Calculated properties

hybrid DFT (HSE06) gives orthorhombic Ag2GeS2Se (No. 36) an a of 12.03 Å, a unit cell dimension b of 7.151 Å, a unit cell dimension c of 6.654 Å, a volumetric mass density of 5.005 g/cc, an average nearest-neighbor distance of 2.342 Å and a minimum nearest-neighbour distance of 2.183 Å.
DFT (r2SCAN) predicts that a Mg_Co center in L21 NbCo2Al (substituted fraction x = 1/16) has a substitutional energy of 2.05 eV.